Calculated properties

formula	symmetry	case	theory	remark	result
La2YAl3O9	Cmmm	at 3 GPa	PBE0@PBE	-	calculated band gap Eg 5.72 eV
tetragonal As1 Mn2 Na2 P1	No. 99	-	DFT-PBEsol	not the ground state	formation energy from the elements -0.37 eV atom⁻¹